Calculated properties

We ran r2SCAN+rVV10 on Ti5MoCu2 (space group P4mm) and found that its magnetic moment per atom is 0.00 μ_B/atom.
When Cs2PdSb2 (space group P4/mmm) is calculated with r2SCAN, the magnetic moment per atom is 0.00 μ_B/atom.
We ran PBE on YRe3B4 (space group P6_3/m) and found that its magnetic moment per atom is 0.00 μ_B/atom.
When RbIn2Sn2As5 (space group P-4m2) is calculated with r2SCAN, the magnetic moment per atom is 0.00 μ_B/atom.
When NbAlB (space group Cmcm) is calculated with PBE, the magnetic moment per atom is 0.00 μ_B/atom.
When Rb2NaIrO6 (space group Fm-3m) is calculated with r2SCAN, the magnetic moment per atom is 0.00 μ_B/atom.
When Ag2GeTe3 (space group Cc) is calculated with r2SCAN, the magnetic moment per atom is 0.00 μ_B/atom.
When BaInPb (space group P63/mmc) is calculated with r2SCAN, the magnetic moment per atom is 0.00 μ_B/atom.